Computed values

W2HfN (space group P4/nmm) | LDA | depth of absorption at 30.4 nm by TDDFT 7.5 nm | depth of absorption at 58.4 nm by TDDFT 6.1 nm | reflectance at 30.4 nm by TDDFT 2.57 % | reflectance at 58.4 nm by TDDFT 30.5 %
RhK3Cl6 (space group P21/c) | r²SCAN+rVV10 | volume 27 Å³/atom